Computed values

Formula & Space group & Theory & Result \\
\hline
Ac2HfRb2S6 & C2/m, monoclinic & r2SCAN+rVV10 & electric field gradient V_zz at Rb -4.44 ×10²¹ V/m²; asymmetry parameter of the electric field gradient at Rb 0.22; absolute value of the nuclear quadrupole coupling constant of rubidium 14.3 MHz; Rb NQR frequency ν_NQR (highest line) 7.23 MHz; electric field gradient V_zz at Ac 19.5 ×10²¹ V/m²; asymmetry parameter of the electric field gradient at Ac 0.18 \\
O2SSmY & P3m1, trigonal & r²SCAN & ΔE(VB1–VB2) 0.00 eV \\
B4CrNb & Immm, orthorhombic & r²SCAN & Nb 4d PDOS at E_F (states/eV/Nb atom) 0.42; Cr 3d PDOS at E_F (states/eV/Cr atom) 0.85; B 2p PDOS at E_F (states/eV/B atom) 0.072 \\
TiNiSi-type AlPdY & - & r²SCAN & reflectivity for light of wavelength 450 nm 53 %; reflectivity for light of wavelength 550 nm 56 %; reflectivity for light of wavelength 633 nm 58 %; reflectivity for light of wavelength 650 nm 58 % \\